Crystal & Method & Remark & Result \\
\hline
a-ZrO2 with a Ru3Si metal gate & r²SCAN & a learned potential made the glass & vacuum WF of the gate electrode with the dielectric removed 4.471 eV; unrelaxed W_sep 1.990 J/m2 \\
Mg2Y contact to 6H-SiC (0001) & r²SCAN & - & interfacial energy σ 0.91 J/m2 \\